First-principles data

Zr12Zn3Al in P4/mmm was studied in r2SCAN meta-GGA, where its CIE L* equals 81, its color coordinate a* equals 1, its CIELAB yellow-blue coordinate b* equals 4 and its CIELAB chroma C* equals 4.